Computed values

Compound  Space group  Case  Method  Remark  Result
the aqueous half-reaction [TiF6]²⁻ + e⁻ ⇌ [TiF6]³⁻  -  -  PBE0-D3(BJ)/SMD//B3LYP-D4 with 12 explicit outer waters  the method's mean absolute error on like measurements is 0.19 V  standard-state reduction potential referenced to SHE -0.74 V
clean (110) face of GaAs  -  reaction As4(g) → As4* (adsorption of a growth species), 1.35 nm² supercell  HSE06-D3(BJ)//r2SCAN+rVV10  not checked against measurements  E_ads (negative for exothermic adsorption) -1.15 eV
N dangling-bond site backed by two Si with F added, close to the Si3N4/polar-Al0.25Ga0.75N interfaces  -  4.6 Å from the N-face Al0.25Ga0.75N (000-1) interface (interface 2) into the amorphous Si3N4  HISS  one site in one model; a lower structure may be missing; the passivant doesn't stay bonded at the defect; the defect moves or rebonds away from this site; the same calculation in HSE06 missed its lab check  defect transition level (-1/-2) above E_V of Al0.25Ga0.75N 3.45 eV
HfZrO4 (HZO)  Pc, #7  vacancy–W defect pair (V_O–W_Hf), polar orthorhombic phase, Hf and Zr in alternate (001) planes, charge 0, spin 1, on the O site with 2 Hf and 2 Zr at a mean 2.19 Å, about C1 symmetry, nucleus: Zr with 6 O at 2.04 to 2.36 Å, 3.3 Å from the atom with the most spin  PBEsol on HSE06 geometries  not checked against measurements  ⁹¹Zr nuclear quadrupole coupling constant (NQCC) -23.6 MHz
SiO2 (amorphous, OH surface density 4.1/nm²)  -  etch step (*O)2SiF2 + H2O(g) + H2O(g) → (*O)SiF2(OH) + *OH + H2O(g) (H2O breaking the Si-O back bond, with a second H2O as the proton's relay; once the site has reacted with 1 HF), 1.45 nm² slab cell, reaction at the Si with starting bonds of 1.57 and 1.58 Å to F and 1.60 and 1.61 Å to O, of which the 1.61 Å one is cleaved  transition-state theory on RPBE//r2SCAN+rVV10  r2SCAN+rVV10 missed its lab check on barriers; a higher saddle may lie on the way; one patch of a glass that a learned potential made; one site of one small amorphous model; the surface is metastable, as it has a lower form  log₁₀[k(25 °C)/s⁻¹] for reaction from the adsorbed complex -7.1; log₁₀[k(250 °C)/s⁻¹] for reaction from the adsorbed complex 0.5; log₁₀[k(600 °C)/s⁻¹] for reaction from the adsorbed complex 4.4
diamond cubic Si  Fd-3m  B on Si's site next to interstitial Ni, charge 0, spin 1/2, about Cs symmetry, nucleus: Si with 4 Si at 2.36 to 2.38 Å, 2.93 Å from the atom with the most spin, mean of 2 alike  HSE06  the isotropic part lacks core polarization  weakest principal silicon-29 hyperfine coupling -3.89 MHz; median-magnitude eigenvalue of A(²⁹Si) -4.73 MHz; largest-magnitude principal value of the ²⁹Si hyperfine tensor -8.56 MHz
non-crystalline In-Zn oxide of metal composition In:Zn = 1:3  -  O atom (bonded to 2 In and 2 Zn; 3.88 Å from the defect) at interstitial H (charge +1; as a hydroxyl; nearest metals Zn at 2.2 Å, Zn at 2.3 Å, Zn at 2.5 Å, Zn at 2.7 Å and Zn at 2.7 Å)  LAK on r2SCAN geometries  such values missed their lab check; a learned potential made the glass  oxygen-17 quadrupolar coupling C_Q -3.00 MHz
reaction RuCp2* → Ru(cyclo[CCHCHCHCH])(Cp)* + H* on Ru(10-15) precovered with 1.8 (Cp) per nm²  -  supercell area of 1.69 nm²  rev-vdW-DF2  this method missed its lab check on clean surfaces' barriers; it binds differently on the clean surface  transition-state destabilization relative to the clean surface, both energies referenced to the gas (positive = less stable) 1.13 eV
monoclinic HfO2  P21/c  Os on Hf's site, charge 0, spin 1, about C1 symmetry, nucleus: Hf with 7 O at 2.04 to 2.29 Å, 3.35 Å from the atom with the most spin, mean of 2 alike  HSE06  -  N↑ − N↓ in the atom's Voronoi cell 0.002 electrons; N_d↑ − N_d↓ in the atom's PAW sphere 0.001 electrons
interstitial Ge in amorphous Si4O5N2  -  charge state +1, averaged over the lowest-energy site in each cell  r²SCAN  a learned potential made the glass; charge or spin leaves the guest in some cells  QTAIM charge of Ge 0.94 e; total magnetization 1 μB
β-silicon carbide  -  Mn replacing Si, 3C polytype, charge +1, spin 1, about Td symmetry, nucleus: Si with 4 C at 1.88 to 1.89 Å, 4.36 Å from the atom with the most spin, mean of 6 alike  r2SCAN on HSE06 geometries  may be spin-contaminated; the isotropic part lacks core polarization  isotropic ²⁹Si hyperfine parameter A_iso -0.67 MHz; ²⁹Si anisotropic HFCC A_aniso (A∥ = A_iso + 2A_aniso) -0.22 MHz
wurtzite GaN  P63mc  La on Ga's site, neutral  HSE06 (partly with r2SCAN force constants) + T-matrix  not checked against measurements; from a small supercell, whose images affect the defect strongly  lowest phonon resonance frequency (sharp or broad resonance) in the scattering phase shifts 2.6 THz
the aqueous oxidation of the Si-Si bond of Si(OH)3-SiH(SiH3)2 (a cluster model of silicon) by H2O2  -  3 further explicit waters, etchant at 1 mol/L, an alternative to the lowest path found, multistep oxidation  ωB97M-V/C-PCM//B3LYP-D4  this method missed its lab check  Δ‡G at 25 °C (greatest increase from the reactants or any preceding local minimum) 114.4 kJ mol⁻¹
F transfer from adsorbed SiFN(CH3)2 to the Si/Ti-terminated C54-TiSi2(131) surface (unit cell with a < b < c) to give SiN(CH3)2* and F*  -  -  harmonic transition-state theory on RPBE//rev-vdW-DF2  -  log10 of the forward rate constant in s⁻¹ at 200 °C 11.9; log10 of the forward rate constant in s⁻¹ at 300 °C 12.0; log10 of the forward rate constant in s⁻¹ at 400 °C 12.1; log10 of the backward rate constant in site⁻¹ s⁻¹ at 300 °C and unit coverages 5.9
breakdown of CC(O)CO already adsorbed on iridium (100) into CCO* and CO*  -  -  optB88-vdW//rev-vdW-DF2  not checked against measurements  reaction energy relative to isolated adsorbed species, without coadsorbate interactions -1.60 eV
pristine (10-10) facet of hexagonal wurtzite ZnO  -  etch step NF3(g) → F (on 1 Zn) + F (on 2 Zn) + NF (on 1 O), with the surface's Zn-O formed, and Zn-O parted (NF3 breaking its N-F bond), cell area 1.34 nm²  HSE06-D3(BJ)//r2SCAN+rVV10  not checked against measurements  reactant adsorption energy (negative if bound) -0.30 eV; E_rxn (product minus isolated reactants) -2.66 eV
Ge–O bond cleavage in Ge(OH)-OGeOH (a cluster model of GeO) by HF together with H3O⁺ in aqueous solution  -  3 extra explicit H2O, [preassociated etchant] = 1 M, associative mechanism  PBE0-D3(BJ)/SMD//B3LYP-D4  this method missed its lab check  Gibbs free energy at 25 °C of adduct intermediate Int1 referenced to the infinitely separated reactants -26.6 kJ mol⁻¹; Gibbs energy of the second transition state relative to the separated reactants (Ge-F forms, Ge-O breaks and H transfer, 25 °C) 4.3 kJ/mol; ΔG(IM2) relative to isolated reactants (adduct, T = 25 °C) -32.2 kJ mol⁻¹; Int3 adduct free energy vs. free reactants (25 °C) -45.2 kJ mol⁻¹; Gibbs energy of the fourth transition state relative to the separated reactants (Ge-O forms and Ge-O breaks, 25 °C) -22.6 kJ/mol; product-complex free energy at 25 °C, referenced to the free reactants -41.4 kJ mol⁻¹
the reactant complex of the gas-phase oxidative addition RhH(PF3)3 + HI → RhH2I(PF3)3  -  singlet  PBE0-D3(BJ)//ωB97X-D3(BJ)  not checked against measurements  H(298 K) − ΣH(free reactants, 298 K) -48.2 kJ mol⁻¹
cubic gallium(III) phosphide  -  Mg–Mg defect pair (Mg_Ga–Mg_Ga), charge -1, spin 1/2, about C2v symmetry, nucleus: P with 4 Ga at 2.35 to 2.37 Å, 3.76 Å from the atom with the most spin, mean of 4 alike  DD-PBE0 on HSE06 geometries  probably depends on the cell's size; the isotropic part lacks core polarization  isotropic ³¹P hyperfine coupling constant 4.36 MHz; b(³¹P) (A∥ = a + 2b) 10.1 MHz
HCN* on Si-terminated NbSi2(10-12) precovered with 3.9 Si*/nm²  -  supercell area of 1.53 nm²  optB88-vdW//rev-vdW-DF2  the same calculation in rev-vdW-DF2 missed its lab check on clean surfaces; the search may have missed a lower arrangement of the layer; the clean surface was searched harder than the layer  ΔE_ads relative to the clean surface (positive = weaker adsorption) 0.52 eV
non-crystalline In–Ga–Zn oxide with [In]:[Ga]:[Zn] = 1:2:1  -  O atom (bonded to 1 In, 1 Ga and 2 Zn; to 1 Ga and 2 Zn without the defect; 3.66 Å from the defect) at interstitial H (charge -1; as a hydroxyl; nearest metals Zn at 2.5 Å, Zn at 2.5 Å, Ga at 2.6 Å, Ga at 2.6 Å and Ga at 2.9 Å)  r²SCAN  not checked against measurements; a learned potential made the glass; metals trap two of the electrons, and in HSE06 such forms are almost never as stable as charge +1; includes a lasting rearrangement of the glass; without the cell's charged background, about 0.2 eV higher per unit of positive charge; with the core hole its sign may differ  initial-state O 1s core-level binding energy shift relative to the O average in the defect-free film -0.47 eV; initial-state oxygen 1s core-electron binding energy minus that of the same atom without the defect -0.04 eV
zinc-blende SiGe  -  Ir replacing Si, an ordered alloy, charge 0, spin 1/2, about C3v symmetry, nucleus: Ir with 4 Ge at 2.38 to 2.39 Å, part of the defect and with the most spin  DD-PBE0 on HSE06 geometries  transition-metal guests' couplings missed their lab check; the orbital term is left out, and may be large; the isotropic part lacks core polarization  anisotropic ¹⁹³Ir hyperfine constant b (A∥ = a + 2b) 21.5 MHz
reaction Co(acac)3(g) + 4 SiH3Cl(g) → CoSi2(s) + 3 CH3CCH(g) + 2 SiCl2(g) + 6 CO(g) + 21/2 H2(g)  -  acac: acetylacetonate  ωB97M(2) with measured sublimation enthalpies and rev-vdW-DF2's formation energy of the solid  the same calculation in ωB97M-V missed its lab check  reaction enthalpy at 298 K 12.90 eV
Ge(100)-(2×1), with one H on each dimer atom  -  etch step Br2(g) → Br (held as an anion, near the surface but with no covalent bond to it) + Br (on a further Ge and a further Ge), with the surface's Ge-Ge parted (the first reaction of Br2 near the Ge-Ge back bond of (*Ge)2GeBr2; once the site has reacted with 1 HBr), 1.28 nm² cell  r2SCAN+rVV10  -  scissile Br–Br bond length in the transition-state geometry 2.63 Å